Crystal	Space group	Case	Method	Remark	Result
ZrB2	P6/mmm, No. 191	vacancy-mediated migration of Bi, Zr sublattice, paired with V_Zr, rich limits at the elemental references or the onset of spontaneous vacancy formation, other compounds not considered	RPBE on r²SCAN geometries	the same calculation in r2SCAN missed its lab check; may not be converged with the cell's size; an upper bound; diffusion in real samples may be far faster	Zr-rich activation energy for diffusion via equilibrium vacancies 9.77 eV; B-rich activation energy for diffusion via equilibrium vacancies 6.78 eV
ZrSi2	Cmcm, No. 63	vacancy-mediated migration of Fe, replacing Zr, paired with a vacancy on the Zr sublattice, axis lengths c < a < b, element-rich limits from the pure elements or spontaneous vacancy formation, ignoring other compounds	optB86b-vdW on r²SCAN geometries	the same calculation in r2SCAN missed its lab check; may not be converged with the cell's size; diffusion in real samples may be far faster	Zr-rich activation energy for diffusion via equilibrium vacancies 6.24 eV; Si-rich activation energy for diffusion via equilibrium vacancies 4.23 eV
Nb	Im-3m, No. 229	vacancy-mediated migration of Ca, substituting for Nb, as a complex with a vacant Nb site	RPBE on r²SCAN geometries	the same calculation in r2SCAN missed its lab check on differences between solutes	activation energy of diffusion with equilibrium vacancies 2.55 eV; E_a for diffusion at constant c_v -0.06 eV
IrSi	Pnma, No. 62	vacancy-mediated migration of In, substitutional on the Si site, paired with a Si vacancy, b < a < c setting, chemical potentials limited by the elemental phases or spontaneous vacancy formation, competing compounds neglected	PBEsol on r²SCAN geometries	the same calculation in r2SCAN missed its lab check; an upper bound; diffusion in real samples may be far faster	Ir-rich activation energy for diffusion via equilibrium vacancies 3.36 eV; Si-rich activation energy for diffusion via equilibrium vacancies 4.81 eV
W2C	P-31m, No. 162	vacancy-mediated migration of K, W sublattice, paired with V_W, rich limits at the elemental references or the onset of spontaneous vacancy formation, other compounds not considered	RPBE on r²SCAN geometries	the same calculation in r2SCAN missed its lab check; diffusion in real samples may be far faster	W-rich activation energy for diffusion via equilibrium vacancies 4.01 eV; C-rich activation energy for diffusion via equilibrium vacancies 3.96 eV
Ta2C	P-3m1, No. 164	vacancy-mediated migration of Pd, Ta sublattice, paired with V_Ta, rich limits at the elemental references or the onset of spontaneous vacancy formation, other compounds not considered	PBEsol on r²SCAN geometries	the same calculation in r2SCAN missed its lab check; diffusion in real samples may be far faster	Ta-rich activation energy for diffusion via equilibrium vacancies 7.87 eV; C-rich activation energy for diffusion via equilibrium vacancies 6.87 eV
TiSi2	Cmcm, No. 63	vacancy-mediated migration of Ni, substituting for Ti, with an Ti vacancy partner, cell setting a < c < b, rich conditions bounded by the elemental phases or by spontaneous vacancy formation, other compounds neglected	PBEsol on r²SCAN geometries	the same calculation in r2SCAN missed its lab check; diffusion in real samples may be far faster	Ti-rich activation energy for diffusion via equilibrium vacancies 6.47 eV; Si-rich activation energy for diffusion via equilibrium vacancies 4.45 eV
RuSi	Pm-3m, No. 221	vacancy-mediated migration of Os, Ru sublattice, paired with V_Ru, rich limits at the elemental references or the onset of spontaneous vacancy formation, other compounds not considered	RPBE on r²SCAN geometries	the same calculation in r2SCAN missed its lab check; sensitive to the numerical settings; diffusion in real samples may be far faster	Ru-rich activation energy for diffusion via equilibrium vacancies 5.28 eV; Si-rich activation energy for diffusion via equilibrium vacancies 4.81 eV